Simulation summary

Crystal, System, Method, Closest Li–S distance [Å], ΔE_def(sheet) [eV]
lone lithium adatom on suspended monolayer 1H-MoS2 with one oxygen dopant replacing an S atom of the upper face, at the highest point of the minimum-energy path through the sheet, r2SCAN+rVV10, 2.28, 3.08